Formula, Case, Method, Remark, Adiabatic ionization energy (AIE) including structural rearrangement of the cation [eV]
gaseous NiOCl, name: chlorooxonickel, CCSD(T)//ωB97X-D3(BJ), not checked against measurements; lacks the spin-orbit correction, 11.00